Computed values

formula & case & functional & Nb–C distance (bond broken in the reaction) [Å] & Mayer bond order of the Nb–C bond broken in the reaction & Al–Cl distance (bond broken in the reaction) [Å] & Mayer bond order of the Al–Cl bond broken in the reaction & r(Nb–Cl) for the bond made in the reaction [Å] & Mayer bond order for the niobium–chlorine bond established in the course of the reaction \\
\hline
transition state of the gas-phase ligand exchange NbCp(CO)4 + AlCl3 → NbCl(CO)4 + AlCpCl2 & step 1 of the 2-step singlet mechanism & ωB97X-D3(BJ) & 2.45 & 1.20 & 2.15 & 0.93 & 3.04 & 0.30 \\